DFT results

compound	case	theory	remark	result
amorphous gallium zinc oxide with an atomic Ga:Zn ratio of 1:5	Ga atom (with a share of the trapped electrons; neighbours O at 1.83, 1.85 and 1.99 Å; nearest metal Ga at 2.42 Å; 1.27 Å from the defect) at an O vacancy (charge 0; the missing O was bonded to 2 Ga and 1 Zn; nearest metals Ga at 1.3 Å, Ga at 1.5 Å, Zn at 2.6 Å, Zn at 3.1 Å and Zn at 3.1 Å)	LAK ΔSCF on r²SCAN geometries	not checked against measurements; a learned potential made the glass	ΔEB(Ga 2p) with respect to the pristine-film Ga average -0.53 eV
amorphous mixed oxide of indium, gallium and zinc in the atomic proportions 3:1:2	nearest metal to an H on metal at an O vacancy holding one H (charge -1; with two electrons trapped on metals)	HSE06 ΔSCF on r²SCAN geometries	not checked against measurements; a learned potential made the glass; without the cell's charged background, about 0.2 eV higher per unit of positive charge; most sites may ionize in a larger cell; most sites are probably less stable than at charge +1	average Ga 2p chemical shift at 4 gallium sites from the mean gallium binding energy in the defect-free film -0.03 eV; Ga 2p binding energy minus its mean value in the defect-free film (minimum over 4 Ga sites) -0.33 eV; Ga 2p BE shift vs. the defect-free film's Ga mean (highest of 4 sites occupied by Ga) 0.58 eV; average Zn 2p chemical shift at 9 zinc sites from the mean zinc binding energy in the defect-free film 0.12 eV; Zn 2p binding energy minus its mean value in the defect-free film (minimum over 9 Zn sites) -0.48 eV; Zn 2p BE shift vs. the defect-free film's Zn mean (highest of 9 sites occupied by Zn) 0.49 eV
amorphous gallium zinc oxide with an atomic Ga:Zn ratio of 1:1	Ga atom (neighbours O at 1.81, 1.81, 1.94 and 1.99 Å; nearest metal Zn at 2.95 Å), defect-free, melt-quenched sample 4	r²SCAN ΔSCF	not checked against measurements; a learned potential made the glass	ΔEB(Ga 2p) with respect to the pristine-film Ga average 0.37 eV
amorphous indium gallium oxide with an atomic In:Ga ratio of 1:2	Ga atom (neighbours O at 1.80, 1.82, 1.90 and 1.99 Å; nearest metal Ga at 2.97 Å; 2.1 Å from the defect) at an O vacancy (charge +2; the missing O was bonded to 1 In and 2 Ga; nearest metals Ga at 2.1 Å, Ga at 2.2 Å, In at 2.9 Å, In at 3.3 Å and Ga at 3.4 Å)	HSE06 ΔSCF on r²SCAN geometries	not checked against measurements; a learned potential made the glass; without the cell's charged background, about 0.2 eV higher per unit of positive charge	ΔEB(Ga 2p) with respect to the pristine-film Ga average 0.35 eV